| Compound | Case | Functional | Remark | Result |
|---|---|---|---|---|
| bare TiN(100) | reaction MoF6 → MoF5* + F* at a full inhibitor layer of acetylacetone (enol) (bound by Hacac → C5H7O2* + ½ H2; 3.4 per nm²), 1.78 nm² cell | r²SCAN+rVV10 | - | Bader net atomic charge of the reacting Ti at the saddle point 2.06 e; Bader net atomic charge of the reacting Mo at the saddle point 2.56 e; Bader net atomic charge of the reacting F at the saddle point -0.72 e |
| bare C54-phase TiSi2(001) | reaction Hf(NMe2)4 → Hf(NMe2)3* + NMe2* (Hf(NMe2)4 = tetrakis(dimethylamido)hafnium) at a full inhibitor layer of pyridine (bound by pyridine → C5H4N* + H*; 3.8 per nm²), 1.57 nm² cell | r²SCAN+rVV10 | an unconfirmed saddle; the inhibitors move aside, over an unknown barrier; the slab has a lower form | Bader net atomic charge of the reacting Ti at the saddle point 1.41 e; Bader net atomic charge of the reacting Hf at the saddle point 2.36 e; Bader net atomic charge of the reacting N at the saddle point -1.19 e |